Q: What does ωB97M-V//ωB97X-D3(BJ) give for gaseous Ru(CO)2(PMe3) (name: dicarbonyl(trimethylphosphine)ruthenium)?
A: The cation relaxation energy (E_relaxed − E_neutral geometry) is -0.26 eV and the energy of the optimised anion relative to the vertically formed anion is -0.24 eV.

Task: estimate the DFT (r2SCAN) result for interstitial Ni in ZrO2 in P42/nmc.
Answer: Bader charge of the Ni atom in charge state +3 1.31 e, Bader charge of the Ni atom in charge state +2 1.16 e, Bader charge of the Ni atom in charge state +1 0.76 e and Bader charge of the Ni atom in charge state 0 0.41 e

Task: estimate the HSE06 on r2SCAN geometries result for an O atom (bonded to 3 In and 1 Zn at 2.12 to 2.24 Å) in In-Ga-Zn oxide (amorphous, 3:1:2 metal atomic ratio) (non-defective cell, melt-quench realization 7) (remark: such values missed their lab check; a learned potential made the glass).
Answer: ¹⁷O quadrupolar coupling constant C_Q -3.15 MHz

Task: estimate the hybrid DFT (HSE06) result for the B(C)–B(C) pair in 4H-SiC (4H polytype, charge +1, spin 1/2, on the quasi-cubic site of C and the quasi-cubic site of C, about C1 symmetry, nucleus: Si with 3 C at 1.88 to 1.89 Å and 1 B at 1.97 Å, 1.97 Å from the atom with the most spin) (remark: probably depends on the cell's size).
Answer: local spin population from Voronoi analysis 0.026 electrons, s contribution to the site's PAW-sphere spin magnetisation -0.001 electrons, integrated p spin density inside the atomic PAW sphere 0.016 electrons and atomic d spin population ρd (PAW sphere) 0.009 electrons

Q: What does r2SCAN+rVV10//rev-vdW-DF2 give for the reaction cyclo[C(CC)CCHCHCHCH]* + O* → cyclo[C(CC)CCCHCHCH]* + OH* on Ru(10-15) (remark: the same calculation in rev-vdW-DF2 missed its lab check)?
A: The transition-state energy relative to the separately adsorbed reactants is 1.92 eV.

Task: estimate the HSE06 on r2SCAN geometries result for an In atom (bonded to 5 O at 2.04 to 2.24 Å) in low-density amorphous InGaZnO4 (5.53 g/cm³) (non-defective cell, melt-quench realization 4) (remark: such values missed their lab check, which had only other elements; a learned potential made the glass; the sign means little, as η is near 1).
Answer: ¹¹⁵In NQCC (C_Q) -403 MHz

Q: What does r2SCAN on r2SCAN+rVV10 geometries give for an N atom (bonded to 2 C and Si, and to Al of the surface) of intact adsorbed SiMe3(NMe2) on non-crystalline Al2O3 carrying 7.2 fluorine atoms per nm² of surface (adsorbed at an areal density of 0.90/nm²) (remark: one small patch, and a learned potential made the glass; the surface is metastable, as it has a lower form; a bond of the surface opens)?
A: The Bader atomic charge q(N) in the electronic ground state is -1.55 e, the q_Bader(N) with the core hole (hole charge included) is -1.35 e and the extra electrons in the adsorbate's Bader volumes with the core hole relative to the ground state (overestimate of charge transfer) is 0.11.

Q: What does RPBE + harmonic transition-state theory on rescaled r2SCAN geometries and vibrations give for diffusion of interstitial H in AlTiN2 in I41/amd, No. 141 (along [001], the slowest diffusion direction, tunneling neglected) (remark: not checked against measurements; most of the impurity would be trapped at vacancies, so a measured diffusivity would be lower)?
A: The log10 diffusivity (m²/s, T = 100 °C) is -10.6, the log10 diffusivity (m²/s, T = 400 °C) is -8.7, the log10 diffusivity (m²/s, T = 800 °C) is -7.9, the effective activation energy of diffusivity, −kB d(ln D)/d(1/T), at 400 °C is 0.31 eV and the base-10 logarithm of the Arrhenius prefactor for diffusion in m²/s at 400 °C is -6.4.